Simulation summary

compound, space group, case, theory, remark, result
palladium telluride (Pd3Te2), Cmcm, "(100)-oriented surface, 7.8 Å thick layer", DFT (r2SCAN), -, mean nearest-neighbor separation 2.643 Å; film thickness t from the outermost nuclear positions 6.422 Å; shortest interatomic distance d_min 2.595 Å
AlBN2, Pc, "(010)-oriented surface, 5.6 Å thick layer", hybrid DFT (HSE06), -, mean nearest-neighbor separation 1.555 Å; film thickness t from the outermost nuclear positions 4.003 Å; shortest interatomic distance d_min 1.467 Å
Sr6SiSn2, P-62m, "(10-10) surface, 7.5 Å film", DFT (r2SCAN), -, mean nearest-neighbor separation 3.240 Å; film thickness t from the outermost nuclear positions 6.922 Å; shortest interatomic distance d_min 3.154 Å
Hf5TaFe4 intermetallic, P4/mmm, "(110)-oriented surface, 4.4 Å thick layer", DFT-PBEsol, -, mean nearest-neighbor separation 2.493 Å; film thickness t from the outermost nuclear positions 2.279 Å; shortest interatomic distance d_min 2.457 Å
MgYSc2Zn4 intermetallic, R-3m, "(10-10)-oriented surface, 4.1 Å thick layer", DFT (r2SCAN), -, mean nearest-neighbor separation 2.758 Å; film thickness t from the outermost nuclear positions 3.322 Å; shortest interatomic distance d_min 2.632 Å
Zr3RhPd2Al3 intermetallic, P-62m, "(10-10)-oriented surface, 6.2 Å thick layer", DFT (r2SCAN), -, mean nearest-neighbor separation 2.594 Å; film thickness t from the outermost nuclear positions 4.594 Å; shortest interatomic distance d_min 2.490 Å
RuCuAl4 intermetallic, P4/mmm, "(101)-oriented surface, 6.7 Å thick layer", DFT-PBEsol, -, mean nearest-neighbor separation 2.442 Å; film thickness t from the outermost nuclear positions 4.612 Å; shortest interatomic distance d_min 2.414 Å
VFe2Pt3 intermetallic, -, "(110)-cut slab, ~8 Å slab cut parallel to {110} of the tetragonal parent structure, with Mn occupying the outermost Fe sites", DFT-PBEsol, doubtful, mean nearest-neighbor separation 2.641 Å; thickness between the outermost atoms 5.952 Å; nearest-neighbour separation between a substitutional atom and the host film 2.670 Å